Calculated properties

* Si(111), with one H on each top Si atom, etch step (*Si)GeHF2 + HCl(g) → *SiH + GeHClF2(g) (HCl breaking the last Ge-Si back bond), 1.15 nm² cell: HSE06-D3(BJ)//r2SCAN+rVV10 with a ωB97M-V cluster correction (remark: r2SCAN+rVV10 missed its lab check on barriers) activation energy from the adsorbed state 2.01 eV, barrier height relative to the separated reactants 1.74 eV, reverse barrier from the adsorbed products 2.09 eV
* amorphous SiO2 with 4.1 OH per nm², etch step (*O)2SiF2 + HF(g) + HF(g) → (*O)SiF3 + *OH + HF(g) (HF breaking the Si-O back bond, with a second HF as the proton's relay; once the site has reacted with 1 HF), at a site where one Si atom starts bonded to F at 1.57, F at 1.57, O at 1.61, O at 1.61 Å, 1.45 nm² cell: rev-vdW-DF2//r2SCAN+rVV10 (remark: r2SCAN+rVV10 missed its lab check on barriers; one patch of a glass that a learned potential made; one site of one small amorphous model; the surface is metastable, as it has a lower form) activation energy from the adsorbed state 1.32 eV, TS energy relative to separated reactants 0.13 eV, reverse barrier from the adsorbed products 0.95 eV
* β-phase Si3N4 (0001) surface functionalized with NH2 at 6.0 groups/nm² and NH at 6.0 groups/nm², etch step (*N)2(*NH)SiH + HF(g) + H2O(g) → (*N)2(*NH)SiF + H2(g) + H2O(g) (HF replacing H, with H2O as the proton's relay), 1.50 nm² surface cell: RPBE//r2SCAN+rVV10 (remark: r2SCAN+rVV10 missed its lab check on barriers; a higher saddle may lie on the way) activation energy from the adsorbed state 1.97 eV, barrier height relative to the separated reactants 1.39 eV, reverse barrier from the adsorbed products 2.82 eV